Relaxed structures from a DFT study of interstitial H near the interface of Si3N4 on Si(111)

They can include metastable forms and reference structures, such as a clean host or a free molecule. Learned potentials proposed many of the starting structures, and made any amorphous part.

A periodic cell (H26N83Si172, charge +1), relaxed in r2SCAN:
281
Lattice="11.5491 0 0 0 13.3358 0 -0.9832 0.6514 26.3475" pbc="T T T"
Si 1.616 3.391 0.485
Si 7.439 6.513 0.456
Si 11.154 6.686 0.465
Si 3.625 6.936 0.554
Si 3.496 0.189 0.737
Si 11.225 0.314 0.723
Si 5.279 3.605 0.701
Si 1.791 10.186 0.656
Si 5.694 10.217 0.709
Si 9.329 10.243 0.921
Si 9.353 3.385 0.983
Si 7.484 0.184 1.141
Si 1.655 5.694 1.175
Si 11.324 9.002 1.268
Si 7.481 8.863 1.383
Si 5.449 5.768 1.521
Si 3.692 9.111 1.458
Si 1.581 12.404 1.481
Si 5.461 12.413 1.548
Si 3.489 2.382 1.559
Si 7.266 2.481 1.598
Si 9.333 5.664 1.589
Si 11.332 2.415 1.713
Si 9.433 12.429 1.794
Si 1.68 5.705 3.669
Si 11.33 9.028 3.723
Si 7.453 8.996 3.789
Si 3.642 9.079 3.826
Si 3.561 2.398 3.909
Si 7.389 2.432 3.943
Si 9.36 5.719 3.934
Si 5.517 5.76 3.887
Si 1.64 12.415 3.859
Si 5.484 12.428 3.892
Si 11.314 2.394 4.027
Si 9.43 12.407 4.076
Si 1.699 7.922 4.538
Si 3.573 4.629 4.634
Si 9.4 7.96 4.618
Si 3.574 11.302 4.638
Si 7.424 11.266 4.596
Si 5.486 1.304 4.722
Si 9.335 1.32 4.749
Si 7.419 4.636 4.723
Si 11.328 4.64 4.662
Si 5.529 7.969 4.673
Si 11.339 11.229 4.679
Si 1.679 1.271 4.755
Si 1.7 7.932 6.935
Si -0.243 4.621 7.035
Si 3.596 4.613 7.028
Si 5.52 7.973 7.026
Si 9.379 7.955 6.984
Si -0.224 11.293 7.019
Si 3.595 11.327 6.996
Si 7.416 11.299 6.971
Si 1.689 1.292 7.107
Si 5.514 1.313 7.08
Si 9.343 1.3 7.099
Si 7.441 4.628 7.074
Si 1.696 10.169 7.724
Si 9.359 10.196 7.696
Si -0.256 0.197 7.848
Si -0.233 6.846 7.757
Si 3.609 6.824 7.798
Si 7.435 6.856 7.8
Si 5.501 10.204 7.793
Si 1.669 3.524 7.877
Si 5.527 3.529 7.902
Si 9.364 3.511 7.876
Si 3.617 13.527 7.886
Si 7.41 13.508 7.874
Si 1.699 10.215 10.047
Si 9.361 10.206 10.015
Si -0.237 6.845 10.104
Si 3.632 6.805 10.166
Si 7.414 6.849 10.153
Si 5.498 10.208 10.15
Si -0.248 13.572 10.221
Si 1.655 3.541 10.264
Si 5.578 3.544 10.308
Si 9.352 3.487 10.257
Si 7.407 13.504 10.271
Si 3.642 13.564 10.256
Si -0.249 9.107 10.705
Si 3.562 9.043 10.826
Si 7.458 9.093 10.811
Si 9.355 5.751 10.871
Si 1.7 12.431 10.903
Si 9.379 12.384 10.881
Si 3.619 2.488 11.049
Si 1.68 5.783 10.992
Si -0.27 2.456 11.14
Si 5.543 5.759 11.143
Si 5.488 12.368 11.125
Si 7.455 2.361 11.202
Si -0.312 9.075 12.987
Si 3.47 9.03 13.136
Si 7.443 9.086 13.119
Si 9.34 5.772 13.19
Si 1.642 12.399 13.235
Si 9.391 12.358 13.202
Si 3.609 2.185 13.384
Si 1.72 5.85 13.365
Si 5.447 12.182 13.547
Si -0.28 2.559 13.576
Si 5.591 5.808 13.598
Si 7.465 2.269 13.687
Si 9.36 8.009 13.865
Si -0.225 11.22 13.892
Si 1.499 8.084 14.046
Si 5.475 8.158 13.977
Si 7.512 11.209 14.035
Si 1.607 1.258 14.127
Si -0.262 5.02 14.205
Si 3.382 11.098 14.158
Si 5.365 1.009 14.342
Si 9.544 1.072 14.299
Si 7.606 4.657 14.347
Si 3.57 5.015 14.582
N 3.641 3.31 14.783
H 7.698 11.003 15.508
N 9.666 8.218 15.585
N 5.464 8.832 15.578
N 0.144 11.201 15.632
N 1.938 1.474 15.838
H 6.664 2.437 15.772
N -0.546 5.874 15.821
N 1.036 8.418 15.792
N 2.999 10.453 15.805
H 9.363 9.121 15.941
N 9.872 13.579 15.854
N 4.75 1.071 16.06
N 8.067 4.874 16.063
H 6.339 8.723 16.084
Si 3.427 2.25 16.172
N 3.26 5.637 16.194
H 2.323 6.011 16.305
Si -0.434 7.621 16.303
Si 1.335 10.094 16.316
H 1.566 0.805 16.517
H -0.36 3.14 16.61
Si 9.72 5.025 16.641
Si 4.333 9.618 16.595
Si -0.566 12.389 16.653
N 6.869 2.424 16.772
N 10.23 3.387 16.831
H 5.866 5.92 17.25
N 7.063 13.049 17.239
Si 8.79 13.333 17.179
Si 7.115 4.023 17.28
Si 5.901 1.131 17.354
N 5.633 4.941 17.418
H 3.235 7.694 17.387
H 8.185 7.833 17.536
Si 3.883 4.814 17.569
H 3.512 12.45 17.563
N 3.449 3.122 17.696
N 3.702 8.519 17.737
N 5.235 10.599 17.663
N 9.685 11.904 17.667
N 0.644 13.042 17.75
N 10.838 8.151 18.038
N 1.011 10.378 18.018
Si 6.626 11.532 18.015
H 0.275 0.519 18.239
N 9.582 5.796 18.177
Si 9.632 2.724 18.28
N 9.33 1.062 18.4
Si 9.283 7.426 18.407
N 7.853 10.37 18.516
N 3.22 12.168 18.495
N 8.132 3.614 18.641
Si 1.561 11.913 18.703
H 10.157 5.39 18.909
N 5.066 1.427 18.965
Si 0.09 9.327 19.032
Si 9.251 11.212 19.139
H 0.172 3.453 19.154
Si 4.466 11.18 19.165
N 6.139 8.107 19.347
Si 4.45 8.395 19.26
Si 3.769 2.599 19.351
N -0.623 2.889 19.425
N 5.896 12.105 19.447
H 7.295 1.067 19.522
Si 3.142 5.519 19.704
Si 7.348 9.259 19.662
Si 8.661 0.67 19.923
H 1.839 1.347 19.904
N 3.701 7.114 20.047
N 8.481 7.78 19.994
N 10.35 10.15 19.999
Si 7.806 4.192 20.191
N 4.138 9.819 20.234
Si 5.551 13.603 20.152
N 4.102 4.101 20.3
N 6.599 5.414 20.271
N 1.185 8.972 20.344
N 8.591 12.333 20.305
N 2.443 2.02 20.372
N 1.506 11.943 20.43
N 1.561 6.062 20.489
Si 6.832 7.016 20.471
Si 2.217 7.656 20.79
H 9.082 7.889 20.82
N 9.306 4.53 20.921
Si 10.377 3.14 21.013
N 9.154 1.807 21.135
N 7.199 9.937 21.199
N 4.367 12.902 21.235
N 6.808 3.256 21.253
Si 5.528 4.395 21.25
Si 1.364 10.465 21.364
N 6.522 0.692 21.546
Si 2.762 12.49 21.606
Si 7.756 11.539 21.709
N 0.378 3.883 21.772
Si 10.223 10.085 21.78
Si 0.7 5.55 21.88
Si 7.608 1.951 21.976
Si 3.781 9.644 22.013
Si 2.049 2.019 22.133
N 6.523 7.359 22.136
N 2.772 8.229 22.331
N 2.74 10.919 22.332
Si 9.438 5.043 22.514
N -0.804 6.183 22.516
Si 6.605 8.981 22.539
N 0.157 10.424 22.511
Si 5.478 13.131 22.546
N 9.133 11.151 22.59
N 9.621 8.677 22.745
N 2.412 13.721 22.675
N 5.19 5.002 22.869
N 5.088 9.572 23.048
N 6.55 11.911 22.992
H 2.658 5.5 23.051
N 0.588 1.911 23.169
N 3.311 2.725 23.201
N 1.732 5.882 23.245
N 8.069 5.525 23.308
N 9.949 3.595 23.361
Si 6.466 6.122 23.394
Si 0.102 3.517 23.483
Si 10.513 7.463 23.641
N 7.809 1.884 23.666
Si 2.009 7.542 23.748
Si 8.919 9.905 23.786
Si 3.272 1.096 23.966
Si 4.376 3.861 23.989
N 4.932 13.911 23.971
N 0.458 8.2 24.108
N 7.295 9.538 24.069
Si 5.958 10.671 24.062
Si 0.214 9.937 24.173
Si 6.335 1.514 24.544
Si 9.125 2.661 24.57
N 5.59 2.981 24.841
Si 0.579 1.696 24.876
N 10.191 10.147 24.894
Si 8.369 5.707 24.997
H 3.941 7.953 24.959
H 2.059 11.166 24.979
N 0.629 3.484 25.15
N 6.744 6.457 25.149
N 9.704 6.872 25.12
H 6.272 3.652 25.193
N 2.984 7.671 25.153
H 4.938 12.265 25.208
N 2.161 0.986 25.34
N 10.346 1.464 25.336
H 3.324 5.543 25.319
N 1.147 10.83 25.263
H 10.148 11.069 25.312
N 3.863 4.688 25.385
N 5.066 11.264 25.367
N 8.553 4.035 25.575
H 7.652 13.317 25.59
N 7.029 0.737 25.845
H 8.162 11.28 25.828

A periodic cell (H26N83Si172, charge +1), relaxed in HSE06:
281
Lattice="11.5491 0 0 0 13.3358 0 -0.9832 0.6514 26.3475" pbc="T T T"
Si 1.614 3.39 0.492
Si 7.437 6.504 0.459
Si 11.147 6.685 0.467
Si 3.616 6.921 0.568
Si 11.226 0.31 0.721
Si 5.284 3.599 0.701
Si 1.784 10.18 0.653
Si 5.691 10.205 0.713
Si 3.493 0.187 0.764
Si 9.322 10.233 0.925
Si 9.357 3.381 0.986
Si 7.492 0.183 1.145
Si 1.645 5.686 1.186
Si 11.319 8.997 1.263
Si 7.478 8.849 1.389
Si 5.447 5.759 1.526
Si 3.686 9.098 1.45
Si 1.576 12.395 1.485
Si 5.468 12.404 1.545
Si 3.489 2.383 1.563
Si 7.269 2.477 1.597
Si 9.332 5.66 1.588
Si 11.332 2.407 1.712
Si 9.436 12.42 1.794
Si 1.675 5.689 3.667
Si 11.329 9.012 3.714
Si 7.453 8.979 3.79
Si 3.64 9.052 3.81
Si 3.561 2.388 3.909
Si 7.392 2.419 3.936
Si 5.517 5.746 3.887
Si 9.358 5.709 3.927
Si 1.634 12.396 3.857
Si 5.488 12.408 3.885
Si 11.31 2.379 4.021
Si 9.431 12.389 4.075
Si 1.696 7.903 4.533
Si 3.57 4.618 4.63
Si 9.404 7.946 4.615
Si 7.426 11.246 4.593
Si 3.573 11.269 4.605
Si 1.675 1.255 4.739
Si 5.489 1.286 4.702
Si 9.334 1.303 4.742
Si 7.422 4.623 4.709
Si 11.322 4.626 4.65
Si 5.527 7.952 4.671
Si 11.337 11.207 4.679
Si 1.697 7.905 6.927
Si 3.594 11.27 6.949
Si -0.252 4.603 7.016
Si 3.592 4.595 7.017
Si 5.519 7.949 7.023
Si 9.386 7.936 6.979
Si -0.228 11.266 7.019
Si 7.417 11.272 6.968
Si 1.682 1.268 7.084
Si 5.516 1.284 7.053
Si 9.342 1.278 7.09
Si 7.447 4.611 7.052
Si 1.693 10.139 7.715
Si 9.357 10.17 7.704
Si 1.657 3.505 7.846
Si -0.23 6.82 7.756
Si 3.606 6.803 7.795
Si 7.442 6.837 7.782
Si 5.501 10.178 7.788
Si -0.259 13.508 7.835
Si 3.613 13.465 7.79
Si 5.534 3.506 7.857
Si 9.361 3.493 7.861
Si 7.41 13.483 7.859
Si 1.693 10.173 10.039
Si 9.357 10.171 10.027
Si -0.224 6.807 10.106
Si 7.426 6.823 10.13
Si 5.498 10.174 10.15
Si 3.633 13.453 10.123
Si 1.648 3.509 10.223
Si 5.572 3.5 10.245
Si 9.346 3.467 10.238
Si 3.628 6.776 10.164
Si -0.251 13.543 10.206
Si 7.404 13.474 10.253
Si -0.248 9.067 10.711
Si 3.612 2.347 10.825
Si 3.56 9.014 10.829
Si 7.451 9.058 10.825
Si 9.361 5.728 10.865
Si 1.696 12.389 10.875
Si 9.377 12.358 10.874
Si 1.69 5.742 11.011
Si -0.279 2.433 11.112
Si 5.557 5.719 11.089
Si 5.475 12.347 11.092
Si 7.447 2.336 11.165
Si -0.271 9.07 12.999
Si 3.61 2.335 13.123
Si 3.473 9.033 13.143
Si 7.409 9.076 13.142
Si 9.365 5.8 13.186
Si 9.389 12.332 13.195
Si 1.675 12.452 13.214
Si 1.782 5.789 13.405
Si -0.303 2.563 13.547
Si 5.611 5.743 13.529
Si 5.401 12.282 13.52
Si 7.475 2.279 13.649
Si 9.37 8.039 13.873
Si -0.192 11.245 13.885
Si 1.662 1.371 14.031
Si 5.443 8.102 13.992
Si 7.456 11.239 14.007
Si 3.675 4.473 14.059
Si 1.531 8.049 14.075
Si -0.251 5.023 14.204
Si 3.385 11.108 14.162
Si 9.539 1.046 14.292
Si 5.306 1.159 14.319
Si 7.64 4.645 14.321
H 7.629 11.049 15.481
N 9.675 8.215 15.595
N 5.412 8.743 15.605
N 0.152 11.212 15.625
N 1.938 1.501 15.746
N 3.635 3.858 15.677
H 6.836 2.303 15.771
N -0.544 5.87 15.823
N 1.041 8.422 15.799
N 3.004 10.449 15.809
N 9.853 13.568 15.856
N 8.079 4.83 16.041
H 9.376 9.115 15.957
N 4.747 1.133 16.054
H 6.245 8.536 16.148
Si 3.377 2.212 16.281
Si -0.425 7.618 16.308
Si 1.334 10.1 16.317
H 1.522 0.824 16.39
H -0.339 3.157 16.626
Si 9.721 5.023 16.643
Si 4.315 9.587 16.619
Si -0.572 12.386 16.657
N 6.942 2.358 16.781
N 10.257 3.399 16.865
Si 8.781 13.335 17.195
Si 7.153 3.969 17.265
Si 3.964 4.387 17.268
N 7.05 13.035 17.267
Si 5.901 1.126 17.378
N 5.633 4.772 17.528
H 3.207 7.666 17.508
H 8.191 7.902 17.541
H 2.014 5.579 17.646
H 3.515 12.405 17.564
N 5.23 10.577 17.679
N 9.682 11.905 17.675
N 0.656 13.053 17.728
N 3.686 8.513 17.785
N 3.345 2.872 17.869
H 5.759 5.691 17.936
N 2.944 5.534 18.045
N 10.85 8.155 18.044
N 0.998 10.397 18.018
Si 6.62 11.517 18.035
H 0.295 0.535 18.212
N 9.551 5.82 18.161
Si 9.652 2.719 18.302
N 9.347 1.056 18.415
Si 9.283 7.453 18.399
N 7.854 10.367 18.526
N 3.224 12.154 18.502
N 8.159 3.617 18.643
Si 1.56 11.928 18.706
H 10.026 5.377 18.939
N 5.119 1.421 19.023
Si 0.091 9.341 19.038
Si 9.247 11.214 19.147
H 0.155 3.488 19.184
Si 4.458 11.16 19.178
Si 4.441 8.393 19.305
N 6.134 8.102 19.369
H 7.307 1.079 19.535
Si 3.773 2.553 19.464
N -0.611 2.887 19.455
N 5.892 12.072 19.476
Si 7.345 9.258 19.671
Si 3.067 5.585 19.766
Si 8.665 0.671 19.936
H 1.714 1.57 19.938
N 8.482 7.788 19.997
N 10.348 10.154 20.005
N 3.705 7.132 20.142
Si 7.797 4.178 20.193
Si 5.58 13.577 20.177
N 4.076 4.171 20.252
N 6.607 5.422 20.267
N 4.133 9.819 20.266
N 8.589 12.333 20.311
N 1.187 9.003 20.351
N 1.513 11.965 20.439
N 2.449 2.005 20.486
N 1.53 6.111 20.542
Si 6.847 7.022 20.49
Si 2.204 7.697 20.837
H 9.085 7.903 20.817
N 9.288 4.533 20.932
Si 10.369 3.154 21.035
N 9.149 1.823 21.141
N 6.769 3.249 21.234
Si 5.509 4.425 21.231
N 7.199 9.934 21.207
N 4.375 12.936 21.263
Si 1.361 10.487 21.371
N 6.559 0.663 21.565
Si 2.77 12.506 21.621
Si 7.742 11.543 21.711
N 0.344 3.917 21.788
Si 10.215 10.098 21.785
Si 0.666 5.576 21.914
Si 7.602 1.963 21.975
Si 3.769 9.652 22.037
Si 2.076 1.977 22.206
N 6.538 7.355 22.151
N 2.738 10.935 22.337
N 2.729 8.265 22.378
Si 9.433 5.044 22.526
N -0.836 6.207 22.529
Si 6.606 8.98 22.546
N 0.149 10.438 22.515
N 9.122 11.164 22.592
Si 5.488 13.137 22.572
N 2.431 13.691 22.75
N 9.612 8.697 22.753
N 5.192 4.996 22.868
N 6.537 11.894 22.999
H 2.605 5.486 23.123
N 5.083 9.556 23.061
N 0.604 1.925 23.185
N 3.336 2.704 23.242
N 8.063 5.511 23.323
N 1.687 5.893 23.286
N 9.95 3.591 23.366
Si 6.467 6.114 23.403
Si 0.102 3.527 23.489
N 7.81 1.902 23.666
Si 10.484 7.48 23.657
Si 1.973 7.549 23.78
Si 8.908 9.923 23.787
Si 3.298 1.085 24.021
Si 4.397 3.857 24.004
N 4.961 13.911 24.005
N 0.426 8.213 24.129
N 7.29 9.538 24.073
Si 5.95 10.66 24.069
Si 0.189 9.948 24.176
Si 6.357 1.526 24.561
Si 9.13 2.664 24.578
Si 0.589 1.714 24.895
N 5.605 2.986 24.869
N 10.17 10.163 24.903
Si 8.364 5.704 25.008
H 3.895 7.998 24.969
H 2.024 11.193 24.966
N 9.688 6.876 25.131
N 0.626 3.493 25.157
H 6.284 3.657 25.221
N 6.742 6.451 25.155
N 2.964 7.652 25.172
H 4.955 12.255 25.222
N 10.355 1.47 25.341
H 3.391 5.58 25.32
N 1.129 10.831 25.266
H 10.13 11.083 25.322
N 2.164 0.999 25.373
N 3.885 4.699 25.389
N 5.067 11.253 25.377
N 8.56 4.035 25.583
H 7.665 13.321 25.601
H 8.147 11.268 25.833
N 7.068 0.758 25.858

A periodic cell (H26N83Si172, net moment 1 μB), relaxed in HSE06:
281
Lattice="11.5491 0 0 0 13.3358 0 -0.9832 0.6514 26.3475" pbc="T T T"
Si 1.618 3.392 0.503
Si 7.439 6.503 0.456
Si 11.148 6.687 0.468
Si 3.618 6.925 0.567
Si 11.229 0.316 0.735
Si 5.287 3.602 0.705
Si 1.783 10.185 0.654
Si 5.691 10.208 0.715
Si 3.495 0.191 0.78
Si 9.32 10.24 0.928
Si 9.355 3.388 0.999
Si 7.494 0.188 1.155
Si 1.647 5.691 1.19
Si 11.316 9.003 1.258
Si 7.477 8.852 1.391
Si 5.448 5.764 1.528
Si 3.685 9.103 1.452
Si 1.577 12.398 1.496
Si 3.493 2.389 1.576
Si 7.268 2.483 1.609
Si 9.332 5.666 1.595
Si 5.47 12.407 1.552
Si 11.332 2.414 1.724
Si 9.437 12.425 1.805
Si 1.672 5.699 3.67
Si 11.325 9.025 3.711
Si 7.45 8.989 3.793
Si 3.636 9.062 3.813
Si 3.56 2.4 3.919
Si 7.389 2.429 3.947
Si 9.355 5.721 3.933
Si 5.515 5.757 3.891
Si 1.632 12.405 3.866
Si 5.487 12.417 3.891
Si 11.308 2.391 4.032
Si 9.429 12.399 4.085
Si 1.689 7.916 4.532
Si 3.568 4.63 4.638
Si 9.401 7.96 4.62
Si 3.571 11.279 4.612
Si 7.423 11.256 4.602
Si 1.673 1.266 4.749
Si 5.487 1.296 4.713
Si 7.419 4.635 4.719
Si 11.319 4.638 4.658
Si 5.524 7.964 4.678
Si 11.334 11.218 4.686
Si 9.331 1.314 4.753
Si 1.685 7.922 6.923
Si -0.256 4.618 7.024
Si 3.586 4.611 7.026
Si 5.513 7.966 7.031
Si 9.381 7.953 6.982
Si -0.233 11.283 7.024
Si 3.59 11.284 6.956
Si 7.412 11.287 6.976
Si 1.679 1.283 7.093
Si 5.511 1.297 7.061
Si 9.336 1.294 7.1
Si 7.442 4.627 7.064
Si 1.687 10.153 7.717
Si 9.354 10.187 7.71
Si -0.238 6.836 7.764
Si 3.593 6.824 7.792
Si 7.437 6.854 7.789
Si 5.495 10.196 7.801
Si -0.264 13.525 7.844
Si 3.608 13.479 7.802
Si 1.652 3.52 7.858
Si 5.528 3.522 7.867
Si 9.358 3.508 7.873
Si 7.404 13.498 7.871
Si 1.684 10.188 10.039
Si 9.353 10.192 10.031
Si -0.239 6.823 10.113
Si 7.414 6.841 10.139
Si 3.627 13.471 10.134
Si 1.642 3.526 10.235
Si 3.607 6.8 10.158
Si 5.491 10.2 10.164
Si -0.258 13.563 10.214
Si 5.563 3.518 10.259
Si 9.344 3.485 10.251
Si 7.396 13.494 10.264
Si -0.256 9.084 10.717
Si 3.605 2.364 10.841
Si 3.551 9.036 10.834
Si 7.447 9.079 10.825
Si 9.347 5.745 10.882
Si 1.687 12.401 10.876
Si 9.372 12.379 10.884
Si 1.676 5.762 11.019
Si -0.282 2.45 11.133
Si 5.527 5.746 11.063
Si 5.468 12.372 11.117
Si 7.443 2.357 11.174
Si -0.279 9.086 13.005
Si 3.602 2.344 13.139
Si 3.458 9.066 13.146
Si 7.422 9.113 13.137
Si 9.346 5.807 13.203
Si 9.385 12.362 13.206
Si 1.66 12.455 13.212
Si 1.768 5.812 13.409
Si 7.471 2.312 13.65
Si -0.295 2.581 13.574
Si 5.395 12.33 13.553
Si 5.576 5.78 13.898
Si 9.367 8.05 13.879
Si -0.206 11.257 13.895
Si 1.663 1.36 14.039
Si 5.446 8.181 13.984
Si 7.452 11.272 14.012
Si 3.615 4.459 14.105
Si 1.524 8.069 14.082
Si -0.262 5.043 14.216
Si 3.378 11.137 14.177
Si 9.537 1.073 14.308
Si 5.321 1.222 14.351
Si 7.651 4.648 14.375
H 5.357 5.955 15.429
H 7.64 11.068 15.479
N 9.674 8.226 15.596
N 5.431 8.864 15.577
N 0.138 11.227 15.632
N 1.966 1.412 15.743
N 3.507 3.85 15.705
H 7.14 2.1 15.812
N -0.547 5.874 15.832
N 1.03 8.439 15.798
N 2.991 10.473 15.818
N 9.837 13.585 15.866
H 9.375 9.122 15.966
N 4.794 1.237 16.082
N 8.123 4.769 16.064
H 6.249 8.621 16.127
Si 3.338 2.217 16.325
Si -0.429 7.62 16.316
Si 1.322 10.115 16.324
H 1.535 0.745 16.386
Si 4.307 9.612 16.626
H -0.254 3.186 16.716
Si 9.739 4.996 16.672
Si -0.594 12.397 16.67
N 7.201 2.204 16.822
N 10.32 3.386 16.892
Si 8.758 13.372 17.212
Si 7.136 3.897 17.277
Si 4.032 4.359 17.287
N 7.042 13.004 17.292
Si 5.953 1.143 17.39
N 5.643 4.526 17.529
H 3.257 7.63 17.485
H 8.193 7.868 17.544
H 3.519 12.426 17.594
H 2.024 5.44 17.665
N 5.217 10.585 17.703
N 9.661 11.909 17.671
N 0.644 13.05 17.739
N 3.695 8.502 17.766
N 3.252 2.851 17.906
N 2.961 5.513 18.042
N 10.844 8.161 18.046
N 0.996 10.401 18.026
Si 6.616 11.505 18.064
H 0.303 0.544 18.215
N 9.591 5.808 18.184
Si 9.673 2.702 18.313
Si 9.285 7.434 18.408
N 9.403 1.03 18.454
N 7.852 10.356 18.54
N 3.22 12.161 18.525
N 8.198 3.595 18.658
Si 1.554 11.935 18.718
N 5.141 1.427 19.027
H 10.054 5.367 18.969
Si 0.09 9.34 19.042
Si 9.244 11.213 19.144
H 0.162 3.506 19.199
Si 4.452 11.161 19.198
Si 4.446 8.382 19.291
N 6.136 8.108 19.381
Si 3.771 2.548 19.465
N -0.578 2.873 19.467
N 5.893 12.06 19.512
H 7.34 1.081 19.555
Si 7.352 9.246 19.686
Si 3.09 5.572 19.751
H 1.643 1.755 19.937
Si 8.697 0.662 19.957
N 8.482 7.777 20.003
N 10.348 10.155 20.009
N 3.709 7.129 20.138
Si 7.805 4.167 20.186
Si 5.587 13.581 20.184
N 4.075 4.157 20.279
N 6.622 5.408 20.297
N 4.124 9.807 20.266
N 8.594 12.322 20.322
N 1.185 8.997 20.355
N 2.451 1.976 20.511
N 1.54 6.1 20.544
Si 6.838 7.009 20.479
N 1.508 11.962 20.452
Si 2.208 7.686 20.829
H 9.084 7.883 20.824
N 9.297 4.514 20.945
Si 10.382 3.144 21.035
N 9.177 1.806 21.173
N 6.783 3.233 21.239
Si 5.519 4.408 21.228
N 7.207 9.926 21.221
N 4.373 12.96 21.277
Si 1.364 10.481 21.374
N 6.575 0.652 21.579
Si 2.769 12.51 21.626
Si 7.74 11.54 21.715
N 0.346 3.911 21.803
Si 10.214 10.099 21.787
Si 0.675 5.571 21.913
Si 7.617 1.956 21.982
Si 3.769 9.643 22.033
Si 2.084 1.959 22.221
N 6.537 7.347 22.151
N 2.744 10.931 22.338
N 2.726 8.258 22.378
Si 9.442 5.036 22.532
N -0.83 6.204 22.532
Si 6.605 8.97 22.549
N 0.149 10.434 22.521
N 9.121 11.162 22.604
Si 5.492 13.137 22.58
N 9.614 8.694 22.759
N 2.432 13.675 22.781
N 5.203 4.979 22.876
N 6.532 11.885 23.006
H 2.609 5.485 23.124
N 5.081 9.546 23.064
N 0.611 1.922 23.203
N 3.342 2.691 23.263
N 8.071 5.509 23.328
N 1.69 5.886 23.294
N 9.96 3.605 23.404
Si 6.471 6.106 23.395
Si 0.11 3.526 23.502
N 7.817 1.904 23.679
Si 10.488 7.476 23.657
Si 1.974 7.545 23.778
Si 8.905 9.917 23.79
Si 3.306 1.077 24.039
Si 4.406 3.85 24.01
N 4.971 13.906 24.023
N 0.427 8.21 24.138
N 7.287 9.53 24.081
Si 5.946 10.65 24.07
Si 0.186 9.944 24.178
Si 6.364 1.526 24.57
Si 9.133 2.668 24.593
Si 0.597 1.714 24.91
N 5.609 2.983 24.889
N 10.168 10.159 24.911
Si 8.366 5.702 25.01
H 3.897 7.996 24.967
H 2.013 11.205 24.961
N 9.691 6.875 25.137
N 0.638 3.492 25.174
H 6.293 3.658 25.226
N 6.745 6.449 25.158
N 2.965 7.654 25.174
H 4.955 12.25 25.218
H 3.392 5.575 25.322
N 1.125 10.833 25.268
H 10.128 11.085 25.315
N 2.169 0.996 25.394
N 10.36 1.474 25.36
N 3.889 4.697 25.396
N 5.066 11.249 25.38
N 8.554 4.037 25.6
H 7.671 13.323 25.616
H 8.144 11.279 25.839
N 7.076 0.764 25.872
